Formula  Space group  System  Functional  Remark  Result
β-Ga₂O₃  -  Vac_{O}–C_{O}, on O bonded to 3 Ga at 1.91 Å on average and O bonded to 4 Ga at 2.01 Å on average, magnetization 0 μB per cell at charge 0 and 1 μB per cell at charge -1  DFT-r2SCAN  one charge is never the lowest (negative U); one vibration describes it poorly; from an extrapolated curve; such barriers missed their lab check, and real ones can be far lower  classical barrier for electron capture at charge state 0 (configuration-coordinate diagram) 0.58 eV; non-radiative electron-capture barrier by Marcus theory, starting from charge state 0 0.49 eV
quartz (SiO₂)  P3₂21  Zr_{Si}–Ga_{Si}, total magnetization (μB): 2 for q = +1, 1 for q = 0, metastable minimum for q = +1  DFT-HSE06  the same atoms are lower as another defect; from an extrapolated curve; such barriers missed their lab check, and real ones can be far lower  ΔE_b for hole capture, q = 0 (classical, from potential energy curves along the configuration coordinate) 0.20 eV; Marcus barrier height for hole trapping at the defect with charge 0 0.21 eV
monoclinic HfO2  P21/c  C on O's site next to Si on Hf's site, on the O site with 4 Hf neighbours at a mean 2.20 Å, net spin 1 μB at charge -1 and 0 μB at charge -2  DFT-r2SCAN  one charge is never the lowest (negative U); the host also self-traps holes; such barriers missed their lab check, and real ones can be far lower  ΔE_b for hole capture, q = -2 (classical, from potential energy curves along the configuration coordinate) 0.77 eV; Marcus barrier height for hole trapping at the defect with charge -2 0.66 eV
hexagonal GaN  -  Fᵢ–Li_{Ga}, spin state with total moment 1 μB for defect charge 0 and 0 μB for defect charge -1  DFT-HSE06  the same atoms are lower as another defect; such barriers missed their lab check, and real ones can be far lower  classical barrier for electron capture at charge state 0 (configuration-coordinate diagram) 0.67 eV; non-radiative electron-capture barrier by Marcus theory, starting from charge state 0 0.74 eV; Marcus barrier height for hole trapping at the defect with charge -1 0.03 eV
sapphire (Al₂O₃)  -  C_{Al} defect, spin state with total moment 1 μB for defect charge +2 and 0 μB for defect charge +1  DFT-HSE06  from an extrapolated curve; such barriers missed their lab check, and real ones can be far lower  ΔE_b for hole capture, q = +1 (classical, from potential energy curves along the configuration coordinate) 0.09 eV; Marcus barrier height for hole trapping at the defect with charge +1 0.10 eV
wurtzite AlN  -  Al_{N} defect, spin state with total moment 1 μB for defect charge -1 and 0 μB for defect charge -2  DFT-HSE06  such barriers missed their lab check, and real ones can be far lower  classical barrier for electron capture at charge state -1 (configuration-coordinate diagram) 0.03 eV; non-radiative electron-capture barrier by Marcus theory, starting from charge state -1 0.03 eV
monoclinic ZrO₂  -  C_{O} defect, O site surrounded by 3 Zr atoms averaging 2.09 Å away, m_tot(q = +1) = 1 μB, m_tot(q = 0) = 0 μB, q = 0 not in its ground-state configuration  DFT-r2SCAN  one charge is never the lowest (negative U); such barriers missed their lab check, and real ones can be far lower  classical barrier for electron capture at charge state +1 (configuration-coordinate diagram) 0.07 eV; non-radiative electron-capture barrier by Marcus theory, starting from charge state +1 0.05 eV
β-Si₃N₄  P6₃/m  Si_{N}–Mg_{Si}, N site surrounded by 3 Si atoms averaging 1.74 Å away, m_tot(q = -2) = 1 μB, m_tot(q = -3) = 0 μB  DD-r²SCAN  the pair isn't bound at some charges; such barriers missed their lab check, and real ones can be far lower  classical barrier for electron capture at charge state -2 (configuration-coordinate diagram) 0.30 eV; non-radiative electron-capture barrier by Marcus theory, starting from charge state -2 0.15 eV
anatase TiO2  I41/amd  Cr on Ti's site, net spin 1 μB at charge +1 and 2 μB at charge 0  HISS  the host also self-traps holes; such barriers missed their lab check, and real ones can be far lower  ΔE_b for hole capture, q = 0 (classical, from potential energy curves along the configuration coordinate) 0.00 eV; Marcus barrier height for hole trapping at the defect with charge 0 0.00 eV
4H-SiC  -  Cᵢ–P_{C}, at the h site of C, total magnetic moment 1 μ_B for q = 0 and 0 μ_B for q = -1  DFT-HSE06  such barriers missed their lab check, and real ones can be far lower  classical barrier for electron capture at charge state 0 (configuration-coordinate diagram) 0.19 eV; non-radiative electron-capture barrier by Marcus theory, starting from charge state 0 0.12 eV; Marcus barrier height for hole trapping at the defect with charge -1 2.30 eV
c-Si  -  Mnᵢ–Au_{Si}, spin state with total moment 4 μB for defect charge 0 and 5 μB for defect charge -1  DFT-HSE06  from an extrapolated curve; such barriers missed their lab check, and real ones can be far lower  ΔE_b for hole capture, q = -1 (classical, from potential energy curves along the configuration coordinate) 1.39 eV
HfZrO₄  Pc  Nᵢ defect, total magnetization (μB): 0 for q = +3, 1 for q = +2, metastable minimum for q = +2  HISS  the carrier changes its orbital on the way; one vibration describes it poorly; the host also self-traps holes; such barriers missed their lab check, and real ones can be far lower  ΔE_b for hole capture, q = +2 (classical, from potential energy curves along the configuration coordinate) 0.01 eV; Marcus barrier height for hole trapping at the defect with charge +2 0.08 eV
rhombohedral LaAlO₃  R3̄c  Mn_{Al} defect, spin state with total moment 3 μB for defect charge +1 and 4 μB for defect charge 0  DFT-HSE06  from an extrapolated curve; such barriers missed their lab check, and real ones can be far lower  classical barrier for electron capture at charge state +1 (configuration-coordinate diagram) 0.38 eV
cubic In₂O₃  -  Vac_{O}–Sn_{In}, In site surrounded by 6 O atoms averaging 2.19 Å away, m_tot(q = +3) = 0 μB, m_tot(q = +2) = 1 μB  DFT-r2SCAN  one charge is never the lowest (negative U); the pair isn't bound at some charges; from an extrapolated curve; such barriers missed their lab check, and real ones can be far lower  classical barrier for electron capture at charge state +3 (configuration-coordinate diagram) 0.00 eV; non-radiative electron-capture barrier by Marcus theory, starting from charge state +3 0.01 eV